Simulation summary

Ni-doped Rh Σ5 (310)[001] symmetric tilt grain boundary (fcc), most stable site, solute coverage of 1 atom per 0.91 nm² | r2SCAN | shortest Ni-Rh distance from the solute 2.41 Å | Bader charge of the Ni solute 0.21 e | Hirshfeld magnetic moment of the Ni solute 0.66 μB | Voronoi volume of the Ni solute 13.6 Å³
Ni segregant at the coincidence interface between Rh(111) and β-Si3N4(0001), most stable site, solute coverage 1 atom per 1.56 nm², 25:3 coincidence cell, 30° rotation, Si3N4 strained 2% and 2% | r2SCAN (remark: an idealized interface, with no sites tried inside the Si3N4) | shortest Ni-Rh distance from the solute 2.51 Å | shortest Ni-N distance from the solute 3.21 Å | Bader charge of the Ni solute 0.31 e | Hirshfeld magnetic moment of the Ni solute 0.97 μB | Voronoi volume of the Ni solute 14.7 Å³